{"formula": "2H-WSe2", "sg": "P63/mmc", "case": "Re on W's site, net spin 1 μB at charge 0 and 0 μB at charge -1", "xc": "DFT-r2SCAN", "remark": "one charge would lose its carrier to a band; from an extrapolated curve; such values missed their lab check", "Franck–Condon relaxation energy in charge state -1 after a vertical transition from charge state 0 [eV]": 0.09, "electron–phonon coupling strength (Huang–Rhys factor) in charge state -1, from the geometry of charge state 0": 7.0}
{"formula": "amorphous HfO2 with a surface OH density of 6.7 nm⁻²", "case": "C atom (in C12H33HfN4; bonded to 2 H, N and C; C-N 1.45 Å, C-C 1.52 Å; one of 3 alike) of reacted Hf(NEtMe)4 (turned into C12H33HfN4 (with H from the slab, on O)), coverage 0.42 per nm²", "xc": "r²SCAN+rVV10", "remark": "one small patch, and a learned potential made the glass; other products may be lower", "distance from C to its nearest bonded H neighbour [angstrom]": 1.10, "max. C-H bond distance [angstrom]": 1.11, "z coordinate relative to the highest non-hydrogen atom of the slab without adsorbate [angstrom]": 2.4}
{"formula": "bare MgO(100)", "case": "C atom (in C4F5; bonded to C and F, and to O of the surface) of reacted hexafluorobutadiene (split into C4F5 (on Mg and O) and F (on Mg)), coverage 0.71 per nm²", "xc": "HSE06 ΔSCF on r²SCAN+rVV10 geometries", "remark": "not checked against measurements; other products may be lower", "C 1s core-level shift (CLS) from the line of C with bonds to 2 F and to C in gas-phase C4F6 [eV]": -2.91}
{"formula": "SiO2 film on Si3N4", "case": "added Se atom (bonded to 1 N at 1.93 Å and 2 Si at 2.34 to 2.72 Å; 5.3 Å into the amorphous Si3N4 from the interface) at an N dangling bond (backed by two Si) with Se in place of the N (charge +2; 5.3 Å into the amorphous Si3N4 from the interface) in a stack", "xc": "PBEsol ΔSCF on HSE06 geometries", "remark": "atoms' shifts narrowly missed their lab check; one small model of the interface; a final state kept from drawing electrons into an empty level", "Se 3d core-level shift vs. H2Se gas (solid BE from the a-Si3N4 VBM, gas BE from the vacuum level) [eV]": -6.21}
{"formula": "bixbyite In2O3", "case": "magnesium–silicon complex (Mg_In–Si_In), charge 0, C1 symmetry, local vibrational mode: the 3rd highest of 6 found about its light atoms", "xc": "DFT-r2SCAN", "remark": "its lab check passed, but had no case like this; the structure may be metastable in r2SCAN; further local modes may be missing", "wave number within the harmonic approximation [cm-1]": 745, "harmonic wavenumber for ²⁸Si → ³⁰Si isotopic substitution at the Si atom of the defect [cm-1]": 737, "harmonic wavenumber after ¹⁶O → ¹⁸O isotopic substitution of one oxygen atom 1.69 Å from the defect's silicon [cm-1]": 724}
{"formula": "ScN", "sg": "Fm-3m, cubic", "case": "in tension along [100], other stresses relaxed", "xc": "DFT-r2SCAN", "remark": "past the first instability in r2SCAN", "lateral strain ε_lat normal to the plane containing the load axis and [010] at 20% longitudinal tensile strain [%]": -2.8, "lateral strain ε_lat normal to the plane containing the load axis and [010] at 22.5% longitudinal tensile strain [%]": -3.0, "lateral strain ε_lat normal to the plane containing the load axis and [010] at 25% longitudinal tensile strain [%]": -3.1}
{"formula": "reaction TiCpCl3* → TiCpCl2* + Cl* on Al-terminated Al3Ti(110) precovered with 7.1 CH3 per nm²", "case": "1.4 nm² cell", "xc": "RPBE//rev-vdW-DF2", "remark": "an adsorbed state may be short-lived; the layer has a lower arrangement that the search missed; the saddle has no imaginary mode on a rigid slab; the program warned about an electronic state; the search may have missed a lower arrangement of the layer; the layer is metastable; the reactant is unbound in this method, so this means little", "forward barrier E_a,fwd, referenced to the adsorbed reactant [eV]": 1.60}
{"formula": "surface reaction SiH3Cl* → SiH3* + Cl* on CsCl-type RuSi (110), Ru/Si-terminated, carrying 14.4 Si per nm² beforehand", "case": "0.97 nm² cell", "xc": "r²SCAN+rVV10//rev-vdW-DF2", "remark": "not checked against measurements; the surface itself rearranges", "ΔE_r (each adsorbed species calculated separately) [eV]": -0.48}
{"formula": "HCHO* → CH2* + O* on Ir(111) with 2.5 nm⁻² of preadsorbed N,N'-dimethylacetamidinate", "case": "1.61 nm² cell, Me-amd: N,N'-dimethylacetamidinate", "xc": "RPBE//rev-vdW-DF2", "forward barrier E_a,fwd, referenced to the adsorbed reactant [eV]": 1.11, "activation barrier for the back reaction starting from separately adsorbed products [eV]": 1.13}
{"formula": "amorphous InGaO_x (In/Ga = 1/5)", "case": "O atom (bonded to 1 In and 2 Ga; 2.70 Å from the defect) at interstitial H (charge -1; as a hydroxyl; nearest metals Ga at 2.6 Å, In at 2.7 Å, Ga at 2.8 Å, Ga at 3.1 Å and Ga at 3.2 Å)", "xc": "DFT-r2SCAN", "remark": "not checked against measurements; a learned potential made the glass; metals trap two of the electrons, and in HSE06 such forms are almost never as stable as charge +1; includes a lasting rearrangement of the glass; without the cell's charged background, about 0.2 eV higher per unit of positive charge; with the core hole its sign may differ", "O 1s XPS binding energy shift (initial-state approximation) referenced to the mean of all O sites in the defect-free film [eV]": 0.20, "initial-state contribution to the O 1s binding energy shift, referenced to the same atom with no defect present [eV]": 0.07}
{"formula": "GaAlSb2", "sg": "P-4m2", "case": "Fe on Al's site, an ordered alloy, with the pure elements as reservoirs", "xc": "DFT-HSE06", "remark": "a hybrid suits this metal reservoir poorly; not checked against measurements", "midgap formation energy [eV]": 1.07, "preferred defect charge q with the electron chemical potential at mid-gap [e]": -1, "defect formation energy at the valence band maximum (q = 0) [eV]": 1.50, "defect formation energy at the valence band maximum (q = -1) [eV]": 1.62}
{"formula": "adsorbate-free Si(001)-(2x1)", "case": "band of the bend of SiH bonded to C and two Si (mixed with the C-Si stretch of SiH bonded to C and two Cl; skeletal bend at C bonded to four Si; the higher in wavenumber of 2 such; one mode per cell) at the reacting site after the step SiH2Cl2(g) → SiHCl2* + H* (at the two atoms of one dimer (bare Si and bare C)), 2.4 nm² cell", "xc": "r²SCAN+rVV10", "remark": "not checked against measurements; the product may have lower forms", "absolute IR intensity A per cell (E-field perpendicular to the surface) [km/mol]": 5.0}
{"formula": "reaction Cu(CF3C(O)CC(CF3)O)(hfac)* → Cu(hfac)* + CF3C(O)CC(CF3)O* on Al/Cu-terminated θ-CuAl2(101)", "case": "hfac: hexafluoroacetylacetonate", "xc": "rev-vdW-DF2", "remark": "this method missed its lab check; the surface itself rearranges", "forward barrier E_a,fwd, referenced to the adsorbed reactant [eV]": 0.29}
{"formula": "N at the coincidence interface of Cu(111) with Al-terminated wurtzite AlN(0001)", "case": "one solute atom per 0.72 nm², matched at 13:9 surface cells, rotated by 13.9°, AlN strained by -2.2% and -2.2%", "xc": "DFT-r2SCAN", "remark": "this method missed its lab check; an idealized interface, with no sites tried inside the AlN; the conductor would break within itself first", "free-surface minus interface segregation energy per solute atom (Rice-Wang, negative = embrittling), with the solute on the Cu fracture surface [eV]": 1.16, "ΔW_sep (solute on the Cu fracture surface) [J/m^2]": 0.26}
{"formula": "trisilylamine adsorbed on fluorinated bixbyite Y2O3(111), with 3.1 bridging F per nm²", "case": "coverage 0.52 per nm², intact", "xc": "r²SCAN+rVV10", "adsorbate charge state from Bader charge analysis (net charge, electron gain negative) [e]": 0.02, "shift in the local vacuum level above the surface upon adsorption [eV]": 0.25}
{"formula": "the aqueous cleavage of the Si-H bond of Si(OSiH3)(SiH3)2-H (a cluster model of silicon's native oxide) by acid hydrolysis with H3O⁺", "case": "3 further explicit waters, etchant at 1 mol/L, direct path with no adduct", "xc": "B3LYP-D4/C-PCM", "remark": "this method missed its lab check; a structure keeps a stray imaginary mode; probably too high, as the hydronium must stay beside the bond", "free energy rise between the two structures that determine the ωB97M-V barrier (25 °C) [kJ/mol]": 133.9}
{"formula": "Ga2O3 with an amorphous structure", "case": "O atom (bonded to 3 Ga; 2.71 Å from the defect) at an O vacancy holding one H (charge +1; as H on metal; the missing O was bonded to 3 Ga; nearest metals Ga at 1.9 Å, Ga at 2.1 Å, Ga at 2.1 Å, Ga at 3.0 Å and Ga at 3.2 Å)", "xc": "DFT-r2SCAN", "remark": "such values missed their lab check; a learned potential made the glass", "C_Q (e²qQ/h) of ¹⁷O [MHz]": 6.36, "quadrupolar asymmetry parameter η_Q": 0.31}
{"formula": "gas-phase protolysis Pt(CH3)(cod)I + HI → Pt(cod)I2 + CH4", "case": "cod: 1,5-cyclooctadiene", "xc": "transition-state theory with Eckart tunneling on PW6B95-D3(BJ)//ωB97X-D3(BJ)", "remark": "the same calculation in ωB97M-V missed its lab check on rates", "log₁₀ of the second-order rate constant (cm³ molecule⁻¹ s⁻¹) in the infinite-pressure limit at 100 °C": -21.4, "log₁₀ of the second-order rate constant (cm³ molecule⁻¹ s⁻¹) in the infinite-pressure limit at 200 °C": -20.0, "log₁₀ of the second-order rate constant (cm³ molecule⁻¹ s⁻¹) in the infinite-pressure limit at 300 °C": -19.0, "log₁₀ of the second-order rate constant (cm³ molecule⁻¹ s⁻¹) in the infinite-pressure limit at 400 °C": -18.3}
{"formula": "lithium and phosphorus co-doped zinc blende GaN, 12.5 at.% Li and 12.5 at.% P on the cation sublattice", "case": "stress-free, one quasi-random Ga36Li6P6N48 cell", "xc": "r²SCAN+rVV10", "mean net Bader charge of Ga [e]": 1.65, "mean net Bader charge of P [e]": 3.43, "mean net Bader charge of Li [e]": 0.87, "mean net Bader charge of N [e]": -1.78}
{"formula": "cyclo[C(CH2CH3)(SiI)CHCHCHCH]* dissociating to (EtCp)* + SiI* on the nickel/silicon-terminated NiSi(010) surface (axes b < a < c)", "xc": "rev-vdW-DF2", "r(C···Si) of the scissile bond in the transition structure [angstrom]": 2.33, "ν_imag of the transition state (magnitude, slab frozen) [cm-1]": 171, "net Bader charge of the adsorbate at the transition state [e]": -0.57, "zero-point energy correction to the forward activation energy [eV]": -0.05}
{"formula": "NF3 on the unhydroxylated, clean rutile SnO2(110) slab", "case": "coverage 0.78 per nm², intact", "xc": "rev-vdW-DF2//r²SCAN+rVV10", "remark": "not checked against measurements; depends on the slab's thickness; at best metastable, as a reacted form is lower in r2SCAN+rVV10", "electronic adsorption energy ΔE_ads, exothermic negative [eV]": -0.36}
{"formula": "hydrolysis of the Ge–Si bond in the SiGe cluster model Ge(SiH3)(OH)2-SiH3 by H2O in aqueous solution", "case": "6 further explicit waters, in pure water, direct path with no adduct", "xc": "PBE0-D3(BJ)/SMD//B3LYP-D4", "remark": "this method missed its lab check; ωB97M-V's barriers for Ge and SiGe are far above those from measured etch rates", "effective activation Gibbs energy at 25 °C (maximum rise above the lowest preceding minimum, reactants included) [kJ/mol]": 141.9, "log10(k_Eyring/s⁻¹) per bond at 25 °C in pure water": -12.1}
{"formula": "(100)-oriented Si0.5Ge0.5 with a 2×1 surface whose dimer atoms each carry one H", "case": "etch step H(g) → H (on the site's neighbour Ge), with the surface's Ge-Ge parted (the first reaction of H• near the Ge-Ge back bond of (*Ge)(*Si)(*SiH)GeH), near the site: one Ge that starts bonded to Si at 2.38, Ge at 2.44, Ge at 2.44 and Ge at 2.46 Å, 1.22 nm² cell", "xc": "r²SCAN+rVV10", "remark": "not checked against measurements; one random arrangement of the alloy", "energy of reaction (infinitely separated reactants to product) [eV]": -1.04}
{"formula": "ordinary C–C bond carrying an added S atom near the interface of SiO2 on the polar surfaces of 4H-SiC (model 4)", "case": "1.1 Å into the 4H-SiC from interface 1, the Si face, (0001), of 4H-SiC against SiO2", "xc": "DFT-r2SCAN", "remark": "one site in one model; the defect moves or rebonds away from this site; not checked against measurements", "binding energy of S relative to a free S atom (positive if bound), charge state +2 before and after binding [eV]": 1.76, "binding energy of S relative to a free S atom (positive if bound), charge state +1 before and after binding [eV]": 2.67, "binding energy of S relative to a free S atom (positive if bound), charge state 0 before and after binding [eV]": 1.66, "S binding energy E_b (vs. free atom, positive = bound, E_F at the 4H-SiC VBM) [eV]": 1.66, "binding energy relative to an isolated S atom with the Fermi level at midgap of 4H-SiC (positive = bound) [eV]": 1.66, "energy gain on capture of a neutral S atom from vacuum (Fermi level at the 4H-SiC conduction-band minimum, positive if exothermic) [eV]": 1.66}
{"formula": "monoclinic As2Se3", "sg": "P21/c", "case": "vanadium (V, which isn't a vacancy) on As's site, on the 4e site with 3 Se neighbours at a mean 2.42 Å", "xc": "DFT-HSE06", "remark": "a further charge may be stable; this method missed its lab check", "max. stable charge state q [e]": 1, "lowest stable defect charge state [e]": -1}
{"formula": "Si3N4(0001) (β phase, NH2: 6.0 nm⁻², NH: 6.0 nm⁻²)", "case": "Zr atom (in a molecule with no bond to the surface; bonded to 4 N) of intact adsorbed Zr(NEtMe)4, coverage 0.67 per nm²", "xc": "PBEsol ΔSCF on r²SCAN+rVV10 geometries", "remark": "its lab check passed, but had no case like this; its calibration, in a metal, may not carry over; less sure for a transition metal in a compound", "Zr 3d5/2 BE (vs. E_vac of the adsorbate-free surface, one-point calibration to experiment) [eV]": 184.30}
{"formula": "amorphous InGaZnO_x (In/Ga/Zn molar ratio 2/3/1)", "case": "O atom (of a hydroxyl; neighbours Ga at 1.93 Å (which has 5 O), In at 2.14 Å (6 O); H at 0.977 Å; 0.98 Å from the defect) at interstitial H (charge -1; as a hydroxyl; nearest metals In at 2.6 Å, Ga at 2.6 Å, In at 2.7 Å, Ga at 2.8 Å and In at 2.8 Å)", "xc": "LAK ΔSCF on r²SCAN geometries", "remark": "a learned potential made the glass; metals trap two of the electrons, and in HSE06 such forms are almost never as stable as charge +1; includes a lasting rearrangement of the glass; without the cell's charged background, about 0.2 eV higher per unit of positive charge", "O 1s chemical shift in binding energy, referenced to the average of all O sites in the defect-free film [eV]": 0.55}
{"formula": "the reaction CH3OH* → CH3* + OH* on Rh(111) precovered with 11.9 O per nm²", "case": "1.01 nm² cell", "xc": "harmonic transition-state theory on r²SCAN+rVV10//rev-vdW-DF2", "remark": "the same calculation in rev-vdW-DF2 missed its lab check on clean surfaces' barriers; the slab's lower magnetic state isn't used", "200 °C forward rate constant, log10(k/s⁻¹)": -13.5, "300 °C forward rate constant, log10(k/s⁻¹)": -8.9, "400 °C forward rate constant, log10(k/s⁻¹)": -5.6, "log10 k_b (s⁻¹ per site, unit coverages) at 300 °C": -1.3, "log10 of the unblocked reaction probability per gas-surface encounter at 300 °C (no blocking by the layer)": -17.2}
{"formula": "cubic BAs", "sg": "F-43m, cubic", "case": "silver at the boron position, with the pure elements as reservoirs", "xc": "rev-vdW-DF2 with HSE06 band edges", "remark": "not checked against measurements", "midgap formation energy [eV]": 4.04, "preferred defect charge q with the electron chemical potential at mid-gap [e]": 0.00}
{"formula": "reaction SiH2I2* → SiH2I* + I* on Ni-terminated δ-Ni2Si(100) (axes b < a < c) precovered with 5.7 I per nm²", "case": "1.05 nm² cell", "xc": "optB88-vdW//rev-vdW-DF2", "remark": "the same calculation in rev-vdW-DF2 missed its lab check on clean surfaces' barriers; an adsorbed state may be short-lived; a lower path, on which other bonds change too, may exist", "forward barrier E_a,fwd, referenced to the adsorbed reactant [eV]": 1.04, "activation barrier for the back reaction starting from separately adsorbed products [eV]": 1.02}
{"formula": "reaction of TiBr2Cl2 with HCl to form TiBrCl3 and HBr in the gas phase", "xc": "ωB97M-V//ωB97X-D3(BJ)", "remark": "this method missed its lab check on transition metals' reaction enthalpies", "enthalpy change from reactants to products at 298 K [kJ/mol]": -1.3, "free enthalpy of reaction Δ_rG at 100 °C and 1 bar [kJ/mol]": -1.1, "free enthalpy of reaction Δ_rG at 200 °C and 1 bar [kJ/mol]": -1.3, "free enthalpy of reaction Δ_rG at 300 °C and 1 bar [kJ/mol]": -1.5, "free enthalpy of reaction Δ_rG at 400 °C and 1 bar [kJ/mol]": -1.7}
{"formula": "amorphous SiO_x network with stoichiometry x = 1.75 (represented by Si40O70)", "case": "reaction Si-Si + HBr → Si-Br + H-Si of one molecule with one Si-Si bond, at one 2.32 Å bond picked for a low transition state, with the attacked Si bonded to 3 O and 1 Si, and the leaving Si to 3 O and 1 Si at angles of 104°, 114° and 115° to the bond", "xc": "rev-vdW-DF2 on r²SCAN+rVV10 geometries", "remark": "not checked against measurements; the glass is a bond-switching model", "pre-reactive complex energy relative to the separated reactants (free molecule and empty glass) [eV]": -0.34}